{"formula": "Mo3NiB3", "sg": "Cmcm", "xc": "r2SCAN", "electronic density of states near the Fermi level (within about 0.4 eV) [states/eV per atom]": 0.366}